Computed values

cesium copper titanium selenide Cs2Cu2TiSe4 (space group P4_2/mcm) | r2SCAN+rVV10 | total magnetic moment per atom 0.0 μB/atom
Cu2CdSiS4 (space group I-42m) | r2SCAN | total magnetic moment per atom 0.0 μB/atom
MgSnO3 (space group Pna21) | HSE06 | total magnetic moment per atom 0.0 μB/atom
titanium selenide TiSe2 (space group P-6m2) | r2SCAN+rVV10 | total magnetic moment per atom 0.0 μB/atom